r2SCAN+rVV10 predicts that triclinic C13H13BrCuN2O2 in P-1 has an energy above hull of 227 meV/atom, a cohesive energy of 4.89 eV/atom and a density of 1.98 g/cm³.

r2SCAN gives cubic intermetallic Au4Al in P213 a reflectance (450 nm) of 66 %, a reflectance (550 nm) of 68 %, a reflectance (633 nm) of 70 % and a reflectance (650 nm) of 70 %.

r2SCAN predicts that cubic zirconium monogermanide in Fm-3m has a plasma frequency of 2.71 eV, a rms Fermi velocity of 5.43 ×10⁵ m/s and a resistivity times mean free path of 37.8 ×10⁻¹⁶ Ω m².

r2SCAN gives CdCrPa2O8 in I-4 a hole mass (in the ab plane) of 6.6 m_e and a hole mass (along c) of 4.5 m_e.

r2SCAN gives tetragonal calcium iridium zinc germanide (Ca2Ir4ZnGe3) in P-4m2 a formation energy of -0.67 eV per atom.

r2SCAN predicts that monoclinic intermetallic Ni5Pt2Ga2 in C2/m has a mean Bader charge (Ni) of 0.06 e, a mean Bader charge (Pt) of -0.77 e and a mean Bader charge (Ga) of 0.62 e.

r2SCAN gives monoclinic zirconium titanate in P21/c a distance to the next valence band of 0.47 eV.

r2SCAN predicts that Y2Sc in I4/mmm has a reflectance (450 nm) of 47 %, a reflectance (550 nm) of 50 %, a reflectance (633 nm) of 49 % and a reflectance (650 nm) of 50 %.

r2SCAN+rVV10 gives Ag8GeTe6 in Pmn21 a field gradient Vzz (Ge) of -1.00 ×10²¹ V/m², a field gradient's asymmetry (Ge) of 0.79, a quadrupole coupling size (Ge) of 4.73 MHz and a highest NQR line (Ge) of 0.747 MHz.

r2SCAN+rVV10 gives tetragonal Cs3Tl2I2Br5 in I4/mmm a formation energy of -1.33 eV per atom.

r2SCAN predicts that rhombohedral rhodium iridium boride (Rh3IrB3) in R-3 has a states at the Fermi level per eV per atom of its element (Rh 4d) of 0.68, a states at the Fermi level per eV per atom of its element (Ir 5d) of 0.48 and a states at the Fermi level per eV per atom of its element (B 2p) of 0.10.

r2SCAN gives MoRhPd4 in P2/m a resistivity times mean free path along worst axis of 15.7 ×10⁻¹⁶ Ω m² and a spin polarisation of current of 3 %.